Relaxed structures from a DFT study of Ti on Al's site at the 1/2⟨110⟩ 60° dislocation in Al (Fm-3m)

They can include metastable forms and reference structures, such as a clean host or a free molecule. Learned potentials proposed many of the starting structures, and made any amorphous part.

The defect in the dipole's cell (Al629Ti), relaxed in PBEsol with the first 426 atoms held:
630
Lattice="43.3893 0 -0.7098 1.2841 27.7781 0.7352 0 0 8.5178" pbc="T T T"
Al 42.283 10.453 -0.291
Al 39.009 12.646 -0.262
Al 24.313 5.518 -0.17
Al 40.767 8.048 -0.192
Al 37.442 10.248 -0.186
Al 34.174 12.468 -0.155
Al 36.067 0.99 -0.058
Al 32.639 3.179 -0.118
Al 37.671 3.33 -0.068
Al 29.294 5.449 -0.14
Al 34.268 5.519 -0.109
Al 39.254 5.678 -0.104
Al 26.018 7.792 -0.125
Al 30.944 7.769 -0.119
Al 21.109 7.94 -0.125
Al 35.867 7.873 -0.133
Al 27.684 10.086 -0.096
Al 32.569 10.109 -0.125
Al 22.811 10.21 -0.08
Al 41.154 1.187 -0.003
Al 42.734 3.523 -0.03
Al 2.209 8.272 0.344
Al 3.698 10.674 0.251
Al 0.896 5.864 0.652
Al 2.873 1.386 0.794
Al 4.491 3.717 0.83
Al 39.265 24.295 0.781
Al 44.328 24.488 0.819
Al 40.845 26.63 0.753
Al 41.233 19.77 0.943
Al 42.745 22.14 0.854
Al 8.019 1.49 0.991
Al 42.991 15.171 1.014
Al 39.718 17.365 1.043
Al 13.153 1.408 1.09
Al 9.747 3.768 1.118
Al 6.125 5.994 1.135
Al 41.42 12.756 1.096
Al 38.171 14.949 1.142
Al 14.944 3.61 1.175
Al 21.814 5.596 1.242
Al 43.195 8.152 1.166
Al 39.868 10.345 1.187
Al 36.594 12.546 1.214
Al 35.153 3.246 1.332
Al 26.805 5.466 1.262
Al 31.78 5.468 1.298
Al 36.758 5.592 1.316
Al 16.768 5.804 1.251
Al 41.759 5.77 1.322
Al 11.492 6.012 1.274
Al 28.48 7.762 1.299
Al 33.406 7.808 1.298
Al 23.559 7.853 1.292
Al 18.676 8.045 1.302
Al 38.322 7.954 1.264
Al 13.914 8.303 1.338
Al 25.244 10.131 1.331
Al 30.127 10.079 1.312
Al 35.008 10.167 1.269
Al 38.609 1.086 1.392
Al 40.196 3.424 1.367
Al 9.278 8.399 1.398
Al 20.391 10.314 1.353
Al 15.6 10.571 1.396
Al 17.28 12.84 1.433
Al 10.841 10.766 1.463
Al 12.485 13.056 1.479
Al 14.131 15.335 1.505
Al 9.285 15.421 1.545
Al 15.8 17.611 1.541
Al 2.543 26.828 1.519
Al 4.59 8.361 1.597
Al 6.091 10.733 1.584
Al 7.673 13.087 1.55
Al 4.438 15.35 1.617
Al 1.169 17.57 1.647
Al 6.042 17.709 1.586
Al 10.927 17.733 1.557
Al 2.744 19.945 1.594
Al 12.593 20.028 1.586
Al 7.667 20.05 1.58
Al 4.342 22.299 1.57
Al 14.298 22.302 1.631
Al 9.317 22.37 1.6
Al 5.97 24.639 1.578
Al 7.621 26.969 1.622
Al 2.851 12.971 1.67
Al 16.026 24.549 1.694
Al 10.992 24.67 1.651
Al 12.698 26.944 1.728
Al 1.298 10.569 1.763
Al 1.9 3.621 2.147
Al 38.295 26.529 2.14
Al 0.314 1.288 2.159
Al 3.465 5.945 2.217
Al 41.802 24.394 2.223
Al 43.389 26.731 2.198
Al 5.437 1.463 2.298
Al 43.678 19.864 2.326
Al 40.24 22.048 2.268
Al 7.12 3.751 2.441
Al 43.83 12.869 2.449
Al 42.132 17.473 2.403
Al 38.805 19.665 2.425
Al 15.714 1.298 2.523
Al 10.59 1.477 2.476
Al 42.283 10.453 2.548
Al 40.58 15.061 2.495
Al 17.508 3.488 2.596
Al 12.357 3.721 2.583
Al 40.767 8.048 2.648
Al 39.009 12.646 2.577
Al 32.639 3.179 2.722
Al 29.294 5.449 2.7
Al 24.312 5.518 2.669
Al 34.268 5.519 2.73
Al 19.304 5.694 2.663
Al 39.254 5.678 2.736
Al 14.176 5.92 2.684
Al 8.78 6.023 2.666
Al 26.018 7.792 2.714
Al 30.943 7.769 2.72
Al 21.109 7.94 2.714
Al 35.867 7.873 2.706
Al 16.274 8.166 2.736
Al 27.684 10.086 2.743
Al 32.569 10.109 2.714
Al 37.442 10.248 2.653
Al 34.174 12.468 2.684
Al 36.067 0.99 2.781
Al 41.154 1.187 2.837
Al 37.671 3.33 2.771
Al 42.734 3.523 2.809
Al 11.592 8.408 2.785
Al 22.811 10.21 2.76
Al 17.988 10.436 2.791
Al 13.221 10.698 2.846
Al 19.672 12.708 2.832
Al 6.946 8.365 2.88
Al 8.466 10.761 2.934
Al 14.886 12.964 2.875
Al 10.078 13.096 2.929
Al 16.541 15.235 2.907
Al 11.711 15.399 2.942
Al 5.264 13.044 3.023
Al 6.861 15.402 2.995
Al 3.602 17.651 3.031
Al 8.484 17.739 2.988
Al 13.367 17.689 2.969
Al 5.204 20.01 3.003
Al 15.051 19.967 3.008
Al 10.131 20.057 3.002
Al 1.852 22.226 2.984
Al 6.83 22.35 3.002
Al 11.806 22.353 3.037
Al 3.457 24.572 2.968
Al 8.481 24.676 3.034
Al 5.082 26.911 2.983
Al 3.698 10.674 3.091
Al 2.017 15.271 3.087
Al 13.506 24.626 3.097
Al 10.161 26.978 3.105
Al 2.209 8.272 3.184
Al 15.237 26.868 3.173
Al 0.896 5.864 3.491
Al 2.873 1.386 3.633
Al 39.265 24.295 3.62
Al 40.845 26.63 3.592
Al 4.491 3.717 3.669
Al 42.745 22.14 3.694
Al 44.328 24.488 3.658
Al 8.019 1.49 3.83
Al 41.233 19.77 3.782
Al 13.153 1.408 3.929
Al 41.42 12.756 3.935
Al 42.991 15.171 3.853
Al 39.718 17.365 3.882
Al 14.944 3.61 4.014
Al 9.747 3.768 3.958
Al 6.125 5.994 3.974
Al 43.195 8.152 4.005
Al 39.868 10.345 4.027
Al 38.171 14.949 3.981
Al 26.805 5.466 4.102
Al 31.78 5.468 4.137
Al 21.814 5.596 4.082
Al 16.768 5.804 4.09
Al 11.492 6.012 4.114
Al 28.48 7.762 4.138
Al 33.406 7.808 4.137
Al 23.559 7.853 4.131
Al 18.676 8.045 4.142
Al 38.322 7.954 4.104
Al 35.008 10.167 4.108
Al 36.594 12.546 4.053
Al 38.609 1.086 4.231
Al 35.153 3.246 4.171
Al 40.196 3.424 4.206
Al 36.758 5.592 4.155
Al 41.759 5.77 4.161
Al 13.914 8.303 4.177
Al 9.278 8.399 4.238
Al 25.244 10.131 4.17
Al 30.127 10.079 4.152
Al 20.391 10.314 4.192
Al 15.6 10.571 4.235
Al 10.841 10.766 4.302
Al 17.28 12.84 4.272
Al 12.485 13.056 4.318
Al 14.131 15.335 4.344
Al 4.59 8.361 4.436
Al 6.091 10.733 4.423
Al 7.673 13.087 4.389
Al 9.285 15.421 4.384
Al 15.8 17.611 4.38
Al 6.042 17.709 4.425
Al 10.927 17.733 4.397
Al 2.744 19.945 4.433
Al 12.593 20.028 4.425
Al 7.667 20.05 4.419
Al 4.342 22.299 4.409
Al 9.317 22.37 4.44
Al 5.97 24.639 4.417
Al 2.543 26.828 4.358
Al 2.851 12.971 4.509
Al 4.438 15.35 4.456
Al 1.169 17.57 4.487
Al 14.298 22.302 4.47
Al 16.026 24.549 4.533
Al 10.992 24.67 4.49
Al 7.621 26.969 4.461
Al 1.298 10.569 4.602
Al 12.698 26.944 4.567
Al 0.314 1.288 4.998
Al 1.9 3.621 4.986
Al 38.295 26.529 4.98
Al 43.389 26.731 5.037
Al 5.437 1.463 5.137
Al 3.465 5.945 5.056
Al 40.24 22.048 5.107
Al 41.802 24.394 5.062
Al 42.132 17.473 5.243
Al 43.678 19.864 5.165
Al 10.59 1.477 5.316
Al 7.12 3.751 5.281
Al 43.83 12.869 5.289
Al 40.58 15.061 5.334
Al 38.805 19.665 5.265
Al 15.714 1.298 5.362
Al 17.508 3.488 5.436
Al 12.357 3.721 5.422
Al 42.283 10.453 5.387
Al 39.009 12.646 5.417
Al 29.294 5.449 5.539
Al 24.312 5.518 5.508
Al 19.304 5.694 5.502
Al 14.176 5.92 5.523
Al 8.78 6.023 5.506
Al 35.867 7.873 5.545
Al 40.767 8.048 5.487
Al 37.442 10.248 5.493
Al 34.174 12.468 5.523
Al 36.067 0.99 5.62
Al 32.639 3.179 5.561
Al 37.671 3.33 5.61
Al 42.734 3.523 5.648
Al 34.268 5.519 5.57
Al 39.254 5.678 5.575
Al 26.018 7.792 5.553
Al 30.944 7.769 5.56
Al 21.109 7.94 5.553
Al 16.274 8.166 5.576
Al 11.592 8.408 5.624
Al 27.684 10.086 5.582
Al 32.569 10.109 5.554
Al 22.811 10.21 5.599
Al 17.988 10.436 5.63
Al 41.154 1.187 5.676
Al 6.946 8.365 5.72
Al 13.221 10.698 5.685
Al 19.672 12.708 5.671
Al 14.886 12.964 5.714
Al 16.541 15.235 5.746
Al 8.466 10.761 5.773
Al 10.078 13.096 5.768
Al 6.861 15.402 5.835
Al 11.711 15.399 5.781
Al 8.484 17.739 5.827
Al 13.367 17.689 5.809
Al 5.204 20.01 5.842
Al 15.051 19.967 5.847
Al 10.131 20.057 5.841
Al 1.852 22.226 5.823
Al 6.83 22.35 5.841
Al 3.457 24.572 5.807
Al 5.082 26.911 5.823
Al 3.698 10.674 5.93
Al 5.264 13.044 5.863
Al 2.017 15.271 5.926
Al 3.602 17.651 5.871
Al 11.806 22.353 5.877
Al 13.506 24.626 5.936
Al 8.481 24.676 5.873
Al 10.161 26.978 5.945
Al 2.209 8.272 6.023
Al 15.237 26.868 6.012
Al 0.896 5.864 6.33
Al 40.845 26.63 6.432
Al 2.873 1.386 6.472
Al 4.491 3.717 6.508
Al 42.745 22.14 6.533
Al 39.265 24.295 6.459
Al 44.328 24.488 6.497
Al 41.233 19.77 6.622
Al 8.019 1.49 6.669
Al 42.991 15.171 6.692
Al 39.718 17.365 6.722
Al 13.153 1.408 6.769
Al 9.747 3.768 6.797
Al 6.125 5.994 6.814
Al 43.195 8.152 6.845
Al 41.42 12.756 6.775
Al 38.171 14.949 6.82
Al 14.944 3.61 6.853
Al 26.805 5.466 6.941
Al 21.814 5.596 6.921
Al 16.768 5.804 6.929
Al 38.322 7.954 6.943
Al 35.008 10.167 6.948
Al 39.868 10.345 6.866
Al 36.594 12.546 6.893
Al 35.153 3.246 7.01
Al 40.196 3.424 7.046
Al 31.78 5.468 6.976
Al 36.758 5.592 6.995
Al 41.759 5.77 7
Al 11.493 6.012 6.953
Al 28.48 7.762 6.977
Al 33.406 7.808 6.976
Al 23.559 7.853 6.971
Al 18.676 8.045 6.981
Al 13.914 8.303 7.016
Al 25.244 10.131 7.01
Al 30.127 10.079 6.991
Al 20.391 10.314 7.032
Al 38.609 1.086 7.071
Al 9.278 8.399 7.077
Al 15.6 10.571 7.074
Al 10.841 10.766 7.142
Al 17.28 12.84 7.112
Al 7.673 13.087 7.228
Al 12.485 13.056 7.157
Al 14.131 15.335 7.183
Al 9.285 15.421 7.223
Al 15.8 17.611 7.219
Al 10.927 17.733 7.236
Al 4.342 22.299 7.248
Al 2.543 26.828 7.197
Al 4.59 8.361 7.275
Al 6.091 10.733 7.262
Al 2.851 12.971 7.348
Al 4.438 15.35 7.295
Al 1.169 17.57 7.326
Al 6.042 17.709 7.265
Al 2.744 19.945 7.273
Al 12.593 20.028 7.264
Al 7.667 20.05 7.258
Al 14.298 22.302 7.31
Al 9.317 22.37 7.279
Al 5.97 24.639 7.256
Al 10.992 24.67 7.33
Al 7.621 26.969 7.301
Al 1.298 10.569 7.442
Al 16.026 24.549 7.372
Al 12.698 26.944 7.406
Al 0.314 1.288 7.838
Al 1.9 3.621 7.826
Al 38.295 26.529 7.819
Al 3.465 5.945 7.895
Al 40.24 22.048 7.947
Al 41.802 24.394 7.901
Al 43.389 26.731 7.876
Al 5.437 1.463 7.977
Al 43.678 19.864 8.005
Al 7.12 3.751 8.12
Al 43.83 12.869 8.128
Al 42.132 17.473 8.082
Al 38.805 19.665 8.104
Al 15.714 1.298 8.202
Al 10.59 1.477 8.155
Al 40.58 15.061 8.174
Al 17.508 3.488 8.275
Al 12.357 3.721 8.262
Al 19.304 5.694 8.341
Al 8.78 6.023 8.345
Al 14.176 5.92 8.362
Al 16.274 8.166 8.415
Al 11.592 8.408 8.464
Al 17.988 10.436 8.47
Al 13.221 10.698 8.524
Al 19.672 12.708 8.511
Al 6.946 8.365 8.559
Al 8.466 10.761 8.613
Al 14.886 12.964 8.553
Al 10.078 13.096 8.607
Al 16.541 15.235 8.586
Al 11.711 15.399 8.621
Al 13.367 17.689 8.648
Al 3.457 24.572 8.647
Al 5.264 13.044 8.702
Al 6.861 15.402 8.674
Al 3.602 17.651 8.71
Al 8.484 17.739 8.667
Al 5.204 20.01 8.681
Al 15.051 19.967 8.687
Al 10.131 20.057 8.68
Al 1.852 22.226 8.663
Al 6.83 22.35 8.681
Al 11.806 22.353 8.716
Al 8.481 24.676 8.713
Al 5.082 26.911 8.662
Al 2.017 15.271 8.766
Al 13.506 24.626 8.776
Al 10.161 26.978 8.784
Al 15.237 26.868 8.852
Al 25.909 0.864 -0.282
Al 20.831 1.053 -0.31
Al 30.987 0.845 -0.175
Al 27.614 3.148 -0.199
Al 22.585 3.269 -0.237
Al 29.327 12.397 -0.081
Al 30.94 14.734 -0.08
Al 24.483 12.483 -0.042
Al 26.127 14.779 -0.011
Al 29.263 19.475 0.087
Al 24.766 19.575 0.138
Ti 27.095 21.72 0.19
Al 32.407 21.834 0.298
Al 28.799 24.031 0.314
Al 23.664 24.213 0.287
Al 30.581 26.323 0.443
Al 25.458 26.389 0.363
Al 34.086 24.085 0.626
Al 35.734 26.425 0.663
Al 37.71 21.952 0.804
Al 23.377 0.946 1.118
Al 18.276 1.175 1.108
Al 36.397 19.544 1.123
Al 28.446 0.844 1.172
Al 25.102 3.195 1.195
Al 20.054 3.37 1.177
Al 34.902 17.151 1.215
Al 33.523 0.901 1.31
Al 30.126 3.143 1.259
Al 31.752 12.419 1.306
Al 33.346 14.782 1.283
Al 26.902 12.423 1.36
Al 22.072 12.589 1.393
Al 28.534 14.731 1.379
Al 23.729 14.858 1.43
Al 30.135 17.076 1.373
Al 31.623 19.49 1.441
Al 18.942 15.116 1.47
Al 25.389 17.146 1.464
Al 20.623 17.392 1.515
Al 27.009 19.398 1.59
Al 22.371 19.668 1.562
Al 17.503 19.881 1.586
Al 29.696 21.801 1.641
Al 24.526 21.9 1.622
Al 19.318 22.125 1.636
Al 26.293 24.059 1.68
Al 21.111 24.332 1.705
Al 31.426 24.045 1.817
Al 28.019 26.34 1.803
Al 22.899 26.518 1.779
Al 17.787 26.76 1.767
Al 33.164 26.342 1.982
Al 35.145 21.872 2.071
Al 36.712 24.198 2.146
Al 20.832 1.052 2.532
Al 37.31 17.249 2.541
Al 25.91 0.883 2.555
Al 27.616 3.151 2.638
Al 22.585 3.269 2.603
Al 35.759 14.849 2.635
Al 30.994 0.852 2.662
Al 32.511 17.098 2.724
Al 34.011 19.464 2.712
Al 29.326 12.396 2.756
Al 24.481 12.483 2.797
Al 30.94 14.736 2.755
Al 26.128 14.764 2.825
Al 27.773 17.047 2.849
Al 21.332 14.98 2.87
Al 23.006 17.242 2.912
Al 18.219 17.506 2.95
Al 29.342 19.399 2.95
Al 24.673 19.492 2.996
Al 19.937 19.774 2.995
Al 27.148 21.804 3.016
Al 32.483 21.836 3.139
Al 21.852 22.017 3.05
Al 16.802 22.225 3.058
Al 23.704 24.189 3.114
Al 18.564 24.444 3.123
Al 28.886 24.09 3.18
Al 25.467 26.402 3.202
Al 20.346 26.639 3.19
Al 30.602 26.345 3.283
Al 34.128 24.104 3.461
Al 35.739 26.432 3.502
Al 37.709 21.954 3.646
Al 18.275 1.174 3.947
Al 23.378 0.943 3.96
Al 28.454 0.854 4.015
Al 25.104 3.194 4.035
Al 20.052 3.371 4.016
Al 36.396 19.546 3.966
Al 30.13 3.145 4.098
Al 31.75 12.417 4.145
Al 33.346 14.781 4.124
Al 34.911 17.146 4.057
Al 33.529 0.906 4.152
Al 26.899 12.42 4.201
Al 22.071 12.584 4.232
Al 28.534 14.717 4.219
Al 30.145 17.052 4.218
Al 23.726 14.854 4.271
Al 18.94 15.113 4.309
Al 25.385 17.105 4.309
Al 31.678 19.471 4.281
Al 20.625 17.387 4.356
Al 27.003 19.421 4.381
Al 22.324 19.652 4.413
Al 17.509 19.884 4.427
Al 29.804 21.808 4.47
Al 24.463 21.884 4.458
Al 19.321 22.126 4.478
Al 26.301 24.095 4.532
Al 21.119 24.33 4.541
Al 28.032 26.374 4.641
Al 22.914 26.509 4.613
Al 17.785 26.76 4.605
Al 31.5 24.077 4.658
Al 33.175 26.356 4.824
Al 35.128 21.874 4.913
Al 36.701 24.194 4.989
Al 25.909 0.877 5.399
Al 20.834 1.052 5.366
Al 22.585 3.269 5.443
Al 37.311 17.248 5.383
Al 30.995 0.854 5.507
Al 27.615 3.151 5.482
Al 35.76 14.85 5.475
Al 29.326 12.396 5.599
Al 24.48 12.483 5.637
Al 30.939 14.732 5.602
Al 32.517 17.094 5.565
Al 34.019 19.459 5.564
Al 26.128 14.758 5.671
Al 21.33 14.981 5.713
Al 27.77 17.045 5.681
Al 29.346 19.396 5.733
Al 23.005 17.24 5.76
Al 18.219 17.508 5.789
Al 24.672 19.491 5.799
Al 19.938 19.777 5.848
Al 27.137 21.822 5.886
Al 21.853 22.016 5.894
Al 16.802 22.225 5.898
Al 32.462 21.827 5.987
Al 28.884 24.093 5.982
Al 23.696 24.192 5.96
Al 18.565 24.444 5.959
Al 25.471 26.394 6.047
Al 20.343 26.64 6.026
Al 30.605 26.35 6.122
Al 34.105 24.1 6.306
Al 35.736 26.43 6.344
Al 37.705 21.954 6.484
Al 23.382 0.94 6.796
Al 18.274 1.176 6.785
Al 36.399 19.548 6.808
Al 28.448 0.844 6.858
Al 30.128 3.145 6.938
Al 25.103 3.191 6.876
Al 20.055 3.369 6.856
Al 34.906 17.151 6.9
Al 33.525 0.901 6.991
Al 26.901 12.418 7.041
Al 31.751 12.419 6.987
Al 33.348 14.78 6.964
Al 22.073 12.588 7.074
Al 28.534 14.723 7.061
Al 23.728 14.854 7.112
Al 30.14 17.061 7.051
Al 31.623 19.49 7.132
Al 18.942 15.117 7.15
Al 25.389 17.14 7.153
Al 20.625 17.393 7.196
Al 27.011 19.411 7.165
Al 22.372 19.67 7.263
Al 17.504 19.881 7.268
Al 29.697 21.811 7.288
Al 24.529 21.912 7.29
Al 19.318 22.125 7.321
Al 26.294 24.067 7.394
Al 21.108 24.332 7.382
Al 17.786 26.76 7.444
Al 31.419 24.051 7.494
Al 28.026 26.342 7.477
Al 22.895 26.52 7.451
Al 33.16 26.342 7.668
Al 35.122 21.877 7.75
Al 36.703 24.196 7.829
Al 37.31 17.249 8.221
Al 35.758 14.85 8.314
Al 32.502 17.108 8.402
Al 33.996 19.476 8.399
Al 27.773 17.058 8.523
Al 21.335 14.989 8.552
Al 23.013 17.259 8.594
Al 18.219 17.51 8.628
Al 19.954 19.783 8.68
Al 21.902 22.025 8.73
Al 16.798 22.226 8.738
Al 18.566 24.445 8.801
Al 20.335 26.646 8.869
